Calculated properties

According to r²SCAN, Ta_Al substitutional defect at the Σ11 (113)/[1$\bar{1}$0] symmetric tilt GB in L1₂ Al$_{3}$Sc (0.9 solute atoms per nm²) (remark: not checked against measurements) has an E$_{seg}$ at the most stable site vs. the same site type in bulk Al$_{3}$Sc (negative if bound) of -0.35 eV.